{"formula": "Y2Pt2Ag", "sg": "P4/mbm, #127", "xc": "r2SCAN meta-GGA", "average Y Bader charge [e]": 1.79, "average Pt Bader charge [e]": -1.58, "average Ag Bader charge [e]": -0.41}
{"formula": "Zn7Al5", "sg": "C2/m", "xc": "r2SCAN meta-GGA", "average Zn Bader charge [e]": -0.37, "average Al Bader charge [e]": 0.51}